Computed values

[r2SCAN with HSE06 band edges] silver on a boron phosphide (110) substrate (remark: this method failed a lab check: a barrier's change between two contacts on one III–V crystal; this method failed a lab check: a barrier's change between two nitrides or other such compounds on Si or Ge): n-type Schottky barrier = 1.18 eV, p-type Schottky barrier = 0.77 eV
[r2SCAN with hybrid band edges] amorphous Si0.9Ta0.1O1.76N0.2 on 4H-SiC (remark: a learned potential made the glass; this method failed a lab check: barrier for electrons): conduction band discontinuity (barrier for electrons) = 2.54 eV
[r2SCAN with HSE06 band edges] titanium disilicide on a silicon(111) substrate, with As segregated at the interface (remark: this method failed its lab check): n-type Schottky barrier = 0.38 eV, p-type Schottky barrier = 0.74 eV
[r2SCAN+rVV10 with HSE06 band edges] film of Mo3Al2C(110) on lutetium titanate (110) (remark: this method failed a lab check: a barrier's change between two metals on one substrate): n-type Schottky barrier = 0.52 eV, p-type Schottky barrier = 3.76 eV
[r2SCAN+rVV10 with HSE06 band edges] molybdenum(100)/platinum disulfide monolayer (remark: the sheet didn't stay whole; this method failed a lab check: a barrier's change between two contacts, against spectra): n-type Schottky barrier = 1.575 eV, p-type Schottky barrier = 1.076 eV
[HSE06] Ge_Si at the NiSi(010)/Si(001) interface, 1.69×10¹⁴/cm² (remark: an idealized interface; the same calculation in r2SCAN failed its lab check): n-type Schottky barrier height = 0.67 eV, barrier height for hole injection from the contact = 0.48 eV
[r2SCAN with hybrid band edges] amorphous Al0.9Mg0.1O1.24N0.14 on gallium nitride (remark: a learned potential made the glass; this method failed a lab check: barrier for electrons): conduction band discontinuity (barrier for electrons) = 2.147 eV
[r2SCAN with HSE06 band edges] Zr2Pd on a β-Ga2O3(100) substrate (remark: this method failed its lab check): n-type Schottky barrier = 0.17 eV, p-type Schottky barrier = 4.01 eV